DFT results

r2SCAN+U run on monoclinic Ca2TiTaO6 [C2/m] finished: modulus of elasticity in shear = 78.0 GPa, E = 204 GPa, lateral contraction ratio ν = 0.31, D_calc = 5.62 g/cm^3, bulk modulus B = 174 GPa, universal elastic anisotropy (AU) = 0.71
DFT (r2SCAN) run on La8RuRh3 [C222] finished: bulk modulus K = 31 GPa